Simulation summary

Crystal	Symmetry	System	Theory	Remark	Result
Fm-3m Au(111)/Pnma CaSnO3(001) interface, lattice match 2	-	-	r²SCAN+rVV10	this method failed a lab check: work of separation	work of separation 1.05 J/m²
P42/mnm TiO2(100)/P42/mnm MnO2(100) interface	-	-	r²SCAN+rVV10	-	work of separation 3.00 J/m²; shortest distance across 1.89 Å; interface dipole -0.189 eV
Fm-3m LiCl(100) on Pnma Cd2GeAs4(001)	-	-	r²SCAN+rVV10	-	work of separation 0.274 J/m²; shortest distance across 2.75 Å; interface dipole 0.0880 eV
P-3m1 MgCl2(0001)/P-421m AgYTe2(100) interface	-	-	r²SCAN+rVV10	-	work of separation 0.115 J/m²; shortest distance across 3.54 Å; interface dipole -0.0170 eV
P-4m2 InGaP2(100) [zincblende (110)]/F-43m GaAs(110) interface	-	-	r²SCAN+rVV10	-	work of separation 1.84 J/m²; shortest distance across 2.35 Å; interface dipole 0.176 eV
P6/mmm ZrB2(10-11) on a F-43m GaP(110) substrate	-	-	r²SCAN+rVV10 with HSE06 band edges	this method failed a lab check: a barrier's change between two metals on one substrate	electron barrier 1.10 eV; hole barrier 1.11 eV
P63mc CdS(10-10)/P21 Te2O5(100) interface	-	-	r²SCAN+rVV10	-	work of separation 0.774 J/m²; shortest distance across 1.67 Å; interface dipole -1.54 eV
Fm-3m Pt(110)/F-43m SiGe(110) interface	-	-	r²SCAN+rVV10	this method failed a lab check: work of separation	work of separation 5.07 J/m²
P63/mmc C(0001)/Pnma MoO3(100) interface	-	-	r²SCAN+rVV10	-	shortest distance across 2.88 Å; interface dipole -2.49 eV
P-3m1 HfS2(0001) grown on P-3m1 SnS2(0001), lattice match 2	-	-	r²SCAN+rVV10 with HSE06 band edges	-	valence offset (film less substrate) 0.486 eV; conduction offset (film less substrate) 0.0489 eV
Fm-3m LiCl(100) on P42/mnm CoF2(100)	-	-	r²SCAN+rVV10	-	work of separation 0.309 J/m²; shortest distance across 1.92 Å; interface dipole -0.124 eV
Fm-3m NaI(100)/I-42d AgGaTe2(110) interface, lattice match 2	-	-	r²SCAN+rVV10	-	work of separation 0.210 J/m²; shortest distance across 2.83 Å; interface dipole -0.423 eV
Fm-3m CaSe(100) grown on R-3m CuCrO2(1-102)	-	-	r²SCAN+rVV10 with HSE06 band edges	-	valence offset (film less substrate) 0.287 eV; conduction offset (film less substrate) -0.127 eV
cubic Co2BeSi	Fm-3m	partner: Cu(001), face: (1 0 0)	r2SCAN	-	work of adhesion to Cu(001) by r2SCAN 3.72 J/m²
Hf6NiGe2	P-62m	-	r2SCAN	-	volume 18.9 Å³/atom
Fm-3m SrCl2(111) grown on F-43m InP(111)B	-	-	r²SCAN+rVV10 with HSE06 band edges	-	valence offset (film less substrate) -4.20 eV; conduction offset (film less substrate) 1.07 eV